Calculated properties

We ran HSE06 (partly with r²SCAN force constants) + T-matrix on a F dopant on a C site (FC) in zincblende carborundum (charge state +2, 1 unpaired electron) (remark: not checked against measurements; the defect's scattering is probably a little low; a charged defect's resonance can depend on the cell's size; leaves out scattering by the defect's spin or reorientation; from a small supercell, whose images affect the defect strongly; rough, as an atom is too loosely held to be harmonic) and found that its frequency of the lowest phonon-scattering resonance, sharp or broad, determined from scattering phase shifts is 3.0 THz.
We ran HSE06 (partly with r²SCAN force constants) + T-matrix on a Sn dopant on an Al site (SnAl) in wurtzite aluminium nitride (P6_3mc, hexagonal) (charge state -1) (remark: not checked against measurements; the defect's scattering is probably a little low; a charged defect's resonance can depend on the cell's size) and found that its frequency of the lowest phonon-scattering resonance, sharp or broad, determined from scattering phase shifts is 2.4 THz.